Simulation summary

[PET-OMat-S (machine-learned potential)] YSc₆InN₈ (C2/m, no. 12): volume = 12.1 Å³ per atom